Calculated properties

We ran r2SCAN+rVV10 on the reaction B-N + HF → B-F + H-N of one molecule with one B-N bond in amorphous SiBCN with 8 at.% H (Si₂₈B₂₄N₅₄C₈H₁₀ model) (at one 1.46 Å bond picked as typical, with the attacked B bonded to 3 N, and the leaving N to 1 B and 2 Si at angles of 81° and 83° to the bond, with the molecule beside it, before it reacts) (remark: the glass is a bond-switching model) and found that its distance from the attacked B to the leaving N is 1.49 Å, its distance from the attacked B to the molecule's F is 2.41 Å, its distance from the molecule's F to the transferred H is 0.98 Å and its distance from the leaving N to the transferred H is 1.72 Å.

When the reaction B-N + HF → B-F + H-N of one molecule with one B-N bond in a-BN (sp²) (at one 1.51 Å bond picked for a low product, with the attacked B bonded to 3 N, and the leaving N to 3 B at angles of 105° and 135° to the bond, in the product) is calculated with r2SCAN+rVV10 (remark: the glass is a bond-switching model; the molecule splits at another bond first), the distance from the attacked B to the leaving N is 3.32 Å, the distance from the attacked B to the molecule's F is 1.35 Å, the distance from the molecule's F to the transferred H is 4.07 Å and the distance from the leaving N to the transferred H is 1.01 Å.